When monoclinic SnTa$_2$SeS$_4$ (space group P2$_1$/c) is calculated with r2SCAN+rVV10, the largest atomic moment is 0.28 μB, the magnetisation is 0.00 T, the size of the spin polarisation at Fermi level is 0.00 % and the lead of parallel spins over the best other order is -14 meV per magnetic atom.